Calculated properties

When a Hf atom (in C7H11HfN; bonded to N and 5 C, and to 3 O of the surface) of the adsorbed product of the step O-H* + O-Hf(C5H5)(NMe2)2* → (O)2Hf(C5H5)(NMe2)* + HNMe2 (earlier: HfCp(NMe2)3 binds at O-H and loses NMe2 as HNMe2) on non-crystalline HfO2 carrying 6.7 OH per nm² of surface (at a coverage of 0.84/nm²) is calculated with HSE06 ΔSCF on r2SCAN+rVV10 geometries (remark: its lab check passed, but had no case like this; one small patch, and a learned potential made the glass; its calibration, in a metal, may not carry over; the product may have lower forms; less sure for a transition metal in a compound), the Hf 4f7/2 core-level binding energy (CLBE, from the surface's pre-adsorption vacuum level, aligned to one measured peak) is 20.52 eV.